PBEsol predicts that an isolated In adatom on clean β-Si₃N₄(0001) (unreacted with the surface) (remark: the same calculation in r2SCAN+rVV10 missed its lab check; the surface is metastable, as it has a lower form) has an adatom binding energy Eb, free-atom reference (positive = bound) of 2.97 eV.
r2SCAN+rVV10 gives a single Mn adatom on hydroxylated monoclinic HfO2(-111), with 2.3 terminal OH and 2.3 bridging OH per nm² (unreacted with the surface) (remark: this method missed its lab check) an adatom binding energy Eb, free-atom reference (positive = bound) of 1.36 eV.
PBEsol gives a single Bi adatom on bare GaAs(110) (unreacted with the surface) (remark: the same calculation in r2SCAN+rVV10 missed its lab check) an adatom binding energy Eb, free-atom reference (positive = bound) of 2.13 eV.
rev-vdW-DF2 gives a single Mg adatom on Si(100)-(2×1):H (1 H per Si dimer atom) (unreacted with the surface) (remark: the same calculation in r2SCAN+rVV10 missed its lab check; the intact adatom is only metastable) an adatom binding energy Eb, free-atom reference (positive = bound) of 0.24 eV.
RPBE gives a single Zn adatom on bare β-Mo2N(001) (unreacted with the surface) (remark: the same calculation in r2SCAN+rVV10 missed its lab check) an adatom binding energy Eb, free-atom reference (positive = bound) of 0.83 eV.
RPBE gives Mg/Mo(110) (single adatom) (unreacted with the surface) (remark: the same calculation in r2SCAN+rVV10 missed its lab check) an adatom binding energy Eb, free-atom reference (positive = bound) of 1.69 eV.
RPBE predicts that a lone Re ad-atom directly on RuO₂(110), with no layer in between (including any reaction with the surface) (remark: the same calculation in r2SCAN+rVV10 missed its lab check; it reacts with the surface, and a lower structure may well be missing; the slab's magnetism may be an artefact) has an adatom binding energy Eb, free-atom reference (positive = bound) of 6.48 eV.
rev-vdW-DF2 predicts that a single niobium adatom supported on monolayer PtSe₂ in the 1T phase (including any reaction with the surface) (remark: the same calculation in r2SCAN+rVV10 missed its lab check; an atom lies within the surface; includes a reaction with the surface; the program warned about an electronic state) has an adatom binding energy Eb, free-atom reference (positive = bound) of 6.54 eV.
r2SCAN+rVV10 predicts that Zn/Co(0001) (single adatom) (unreacted with the surface) (remark: this method missed its lab check) has an adatom binding energy Eb, free-atom reference (positive = bound) of 1.76 eV.
r2SCAN+rVV10 predicts that a single Fe adatom on Cu(100) (unreacted with the surface) (remark: this method missed its lab check) has an adatom binding energy Eb, free-atom reference (positive = bound) of 3.17 eV.
rev-vdW-DF2 predicts that a single Co adatom on Ge(100)-(2×1):H (1 H per Ge dimer atom) (including any reaction with the surface) (remark: the same calculation in r2SCAN+rVV10 missed its lab check; an atom lies within the surface; it reacts with the surface, and a lower structure may well be missing) has an adatom binding energy Eb, free-atom reference (positive = bound) of 2.91 eV.
r2SCAN+rVV10 gives a single Zn atom adsorbed on monolayer MoTe₂ (unreacted with the surface) (remark: this method missed its lab check) an adatom binding energy Eb, free-atom reference (positive = bound) of 0.21 eV.
r2SCAN+rVV10 predicts that a single Sn adatom on bare C54-TiSi2(001) (unreacted with the surface) (remark: this method missed its lab check; the thin slab distorts; the surface is metastable, as it has a lower form) has an adatom binding energy Eb, free-atom reference (positive = bound) of 4.11 eV.
rev-vdW-DF2 predicts that a single manganese adatom supported on monolayer SnS₂ in the 1T phase (including any reaction with the surface) (remark: the same calculation in r2SCAN+rVV10 missed its lab check; it reacts with the surface, and a lower structure may well be missing) has an adatom binding energy Eb, free-atom reference (positive = bound) of 3.54 eV.